Calculated properties

* atomic O adsorbed on Ru(0001) precovered with 5.9 Cl per nm², 1.02 nm² cell: rev-vdW-DF2 nearest surface Ru distance from adsorbate O 1.95 Å